## an SnS-type monolayer of SnTe, at -2% strain along the zigzag axis with the other axis held, relaxed from a polar start
GGA-PBEsol results
remark: not checked against measurements; it has no polar well
energy of the valence band top measured from the vacuum level above: -3.779 eV
conduction band edge with respect to the vacuum level above the slab: -3.462 eV

## gaseous BH(OH2)⁻, doublet, in loosely held pieces, anion of: aquahydridoboron
ωB97X-D3(BJ) results
remark: more diffuse functions might bind the anion more
smallest B–H separation: 1.226 Å
internuclear separation R(B–O): 1.250 Å

## an O vacancy near the interface of Al2O3 on Si(001), 1.4 Å into the amorphous Al2O3 from interface 1, the upper (001) face of Si against Al2O3, at a site bonded to 2 Al + 1 Si, Fermi level at the VBM of Si, against O2 molecules
HSE06 hybrid DFT results
remark: one site in one model; not checked against measurements
defect formation energy E_f for q = +1: 4.80 eV

## Ta substituting for Al at the Σ5 (310)[001] symmetric tilt grain boundary in NiAl with the CsCl structure, substitutional at the most compressed Al site, one solute per 0.78 nm²
r2SCAN meta-GGA results
remark: not checked against measurements
E_seg relative to a substitutional site in bulk NiAl (negative if bound): -0.24 eV

## the gas-phase reaction SiH3(OiPr) → SiH3(OH) + propene
ωB97M-V//PBE0-D3(BJ) results
remark: not checked against measurements
ΔH^‡(298 K), single step: 247.8 kJ/mol
one-step activation free energy at 298 K and 1 bar: 246 kJ/mol
one-step activation free energy at 500 K and 1 bar: 245 kJ/mol
one-step activation free energy at 700 K and 1 bar: 245 kJ/mol

## amorphous gallium zinc oxide with an atomic Ga:Zn ratio of 2:1, O atom (bonded to 3 Ga; 3.62 Å from the defect) at an O vacancy holding one H (charge -1; as H on metal; the missing O was bonded to 2 Ga and 2 Zn; nearest metals Ga at 1.1 Å, Ga at 1.7 Å, Zn at 2.5 Å, Ga at 3.2 Å and Zn at 3.4 Å)
r2SCAN meta-GGA results
remark: such values missed their lab check; a learned potential made the glass; metals trap two of the electrons, and in HSE06 such forms are almost never as stable as charge +1; includes a lasting rearrangement of the glass
nuclear quadrupole coupling constant C_Q of ¹⁷O: 6.19 MHz
asymmetry ηQ of the quadrupole coupling tensor: 0.09

## decomposition of surface-bound C₂H₂ to 2 surface-bound CH fragments on the Rh(111) facet
rev-vdW-DF2 results
remark: not checked against measurements
reaction energy E_rxn, non-interacting separate adsorbates: -0.46 eV

## the gas-phase ion-pair formation e⁻ + TaCl5(SMe2) → TaCl5⁻ + Me2S⁺ + e⁻
B2GP-PLYP-D3(BJ)//ωB97X-D3(BJ) results
remark: not checked against measurements
thermochemical onset at 0 K: 7.14 eV

## AlCl₃(ads) on Mo(321)
rev-vdW-DF2 results
remark: this method missed its lab check; some starts fell apart, so it may be short-lived
adsorption energy ΔE_ads (exothermic negative): -3.52 eV
E_form (ref. Al(s), HCl(g), H₂(g)): -6.53 eV

## OH-terminated amorphous HfO₂ (6.7 OH nm⁻²), reaction O-H* + HfCpCl3 → O-HfCl3* + CpH (HfCpCl3 = trichloro(cyclopentadienyl)hafnium) at a full inhibitor layer of bis(dimethylamino)dimethylsilane (bound by SiMe2(NMe2)2 + H* → SiC4H12N* + C2H7N; 1.7 per nm²), less one molecule per cell,, 10 Pa gas pressure, 1.19 nm² cell
transition-state theory on r2SCAN+rVV10 results
remark: not checked against measurements; a higher saddle may lie on the way; an unconfirmed saddle; one patch of a glass that a learned potential made; other bonds change too; with estimated vibrations
kB T² d ln k/dT for the reaction from the adsorbed state at 250 °C: 0.45 eV
log10 of the pre-exponential factor for the reaction from the adsorbed state in s⁻¹ at 250 °C: 13.1
decadic logarithm of the rate coefficient in s⁻¹ for reaction out of the adsorbed state at 250 °C: 8.8
log10 of the reactive uptake coefficient at 250 °C: -0.1

## single I-for-Ti substitution 4.2 Å deep in the Si-terminated C49-TiSi2(021) slab, axes a < c < b
RPBE on rescaled rev-vdW-DF2 geometries results
remark: the same calculation in rev-vdW-DF2 missed its lab check on pure metals; the real surface would probably be partly covered by its own adatoms; reference state: a host atom moved far off its site; reference state: metastable, as a structure with a displaced host atom lies over 1 eV lower
E_segr from a like site at 4.5 Å depth to this site (negative if exothermic): 0.91 eV

## cubic scandium trialuminide (space group Pm3̄m), substitutional Cu impurity at the Sc site (Cu_Sc)
r2SCAN meta-GGA results
remark: not checked against measurements
E_f − E_f,min for Cu sites, Al-rich limit bounded by zero native defect formation energy: 0.06 eV
E_f − E_f,min for Cu sites, Sc-rich limit bounded by zero native defect formation energy: 3.52 eV
E_f − E_f,min for Cu sites at mid-range chemical potentials: 1.79 eV